Ir2NiMn3Hf6 (Immm, orthorhombic) / GGA-PBEsol / ΔH_mix relative to Hf2MnIr (Fm-3m) and Hf2MnNi (Fm-3m) 11.89 meV atom⁻¹ / Poisson's ratio (Hill) 0.321 / longitudinal sound velocity vl (polycrystalline) 4.524 km s⁻¹ / transverse sound velocity vt of the polycrystalline aggregate 2.325 km s⁻¹ / Debye temperature ΘD from the average sound velocity 308.6 K